Compound; Symmetry; Functional; Magnetic moment [μB/atom]
Y2MnPt4As3; P-4m2, #115; DFT-PBEsol; 0.42